- HCOO adsorbed on a (10-15) ruthenium surface already carrying 1.8 acetylacetonate groups per square nanometer, 1.69 nm² cell, acac: acetylacetonate: rev-vdW-DF2 net charge of the adsorbed species by Bader analysis -0.59 e, ΔΦ_ads 0.23 eV, highest harmonic wavenumber of the adsorbate 2950 1/cm
- a Ga dangling bond (backed by three N) with Mg in place of the Ga near the interface of Si3N4 on the polar faces of Al0.25Ga0.75N, 0.6 Å into the Al0.25Ga0.75N from interface 1, the metal face, (0001), of Al0.25Ga0.75N against Si3N4: DFT-r2SCAN (remark: one site in one model; one charge is only metastable; the same calculation in HSE06 missed its lab check) 0/-1 trap level above the Al0.25Ga0.75N valence band edge 2.98 eV
- hydroxylated (-111) surface of monoclinic HfO2 with 2.3 terminal and 2.3 bridging OH groups per nm², Cl atom (bonded to Ge; accepting an H bond from O; one of 3 alike) of intact adsorbed GeCl4, adsorbate coverage of 0.76 per nm²: r2SCAN+rVV10 (remark: at best metastable, as a reacted form is lower) length of the Cl–Ge bond 2.26 Å, H-bond distance as acceptor, measured to the H on the donor O 2.06 Å, height above the topmost non-hydrogen atom of the adsorbate-free surface 1.2 Å
- transition state for diffusion of O into the Si-terminated hexagonal MoSi2(10-11) surface, O at 1.4 at./nm², between its strongest binding sites on the surface and within 2.15 Å below it: rev-vdW-DF2 (remark: the saddle leads to a state with a displaced host atom) O local-mode frequency, lower of two normal to the migration path, host frozen 250 1/cm, O vib. freq. (fixed host, higher of 2 modes ⊥ to path) 457 1/cm
- hexagonal La2O3 (P-3m1), Ge substitutional on La adjacent to a vacant La site, charge -1, spin 1/2, about C1 symmetry, nucleus: La with 7 O at 2.34 to 2.71 Å, 2.71 Å from the atom with the most spin: DFT-HSE06 (remark: this charge is never the stable one) Voronoi spin population of the atom -0.006 electrons, site-projected net spin of p character (PAW sphere) -0.001 electrons, integrated d spin density inside the atomic PAW sphere -0.003 electrons, f component of the site's PAW-sphere spin magnetisation -0.001 electrons
- amorphous SiO2 surface with an OH density of 4.1 nm⁻², reaction O-H* + O-SiHMe2* → (O)2SiMe2* + H2 (later ligand exchange; following O-H* + SiH2Me2 → O-SiHMe2* + H2; the grafted Si is bonded to one O of the surface), 1.45 nm² simulation cell: r2SCAN+rVV10 (remark: one patch of a glass that a learned potential made) zero-point correction to the activation barrier -0.13 eV, ZPE contribution to the reaction energy, taken to the separated products -0.21 eV
- OH-terminated amorphous InGaZnO4 (6.9 OH nm⁻²), N atom (bonded to 2 C and Si) of intact adsorbed SiH2(NEt2)2, adsorbate coverage of 0.43 per nm²: PBEsol ΔSCF on r2SCAN+rVV10 geometries (remark: its lab check passed, but had no case like this; one small patch, and a learned potential made the glass; the surface is metastable, as it has a lower form; at best metastable, as a reacted form is lower; a bond of the surface opens) N 1s core-level binding energy (CLBE, from the surface's pre-adsorption vacuum level, aligned to one measured peak) 402.66 eV
- the aqueous cleavage of the Ge-O bond of Ge(OGeH3)(OH)2-OGeH3 (a cluster model of GeO2) by OH⁻, 3 further explicit waters, etchant at 1 mol/L, associative path: ωB97M-V/C-PCM//B3LYP-D4 (remark: this method missed its lab check) Gibbs energy change ΔG for forming the prereaction complex from the separated reactants at 25 °C -10.2 kJ mol⁻¹, first transition-state free energy with respect to infinitely separated reactants (germanium–oxygen bond formation and hydrogen transfer, 25 °C) 13.8 kJ mol⁻¹, free energy ΔG of the reaction intermediate referenced to infinitely separated reactants (adduct, 25 °C) -21.2 kJ mol⁻¹, G(TS2) − G(separated reactants) for the Ge–O bond-breaking step at 25 °C 16.5 kJ mol⁻¹, free energy of the product complex with respect to the isolated reactants at 25 °C -0.6 kJ mol⁻¹